spin-polarized r2SCAN+rVV10 on geometries relaxed without spin gives the TiN/o-Hf0.5Zr0.5O2/TiN stack in short circuit ((001)-oriented Pca2_1 film, Ti-terminated (111) electrodes) (8 cation planes thick, ordered alloy, rock-salt TiN strained to fit the film, abrupt single-domain model, polarization counted from cubic fluorite, with 1/2 O removed and 1/2 F added for each outermost cation at its top interface, at the bottom electrode) (remark: the same calculation in r2SCAN+rVV10 missed its lab check; includes any change in the interface's bonding) a switching-induced shift of the electron injection barrier (P away from minus toward the electrode) of 0.47 eV.